tetragonal YCoSi in No. 129, (100) surface plane, 7.8 Å thick layer; HSE; calculated band gap: 0.00 eV
hexagonal Sc3PtGa5 in No. 189; HSE; calculated band gap: 0.00 eV
hexagonal V2W in No. 194; r²SCAN; calculated band gap: 0.00 eV
tetragonal YScCu2O2Te2 in No. 99; HSE; calculated band gap: 1.28 eV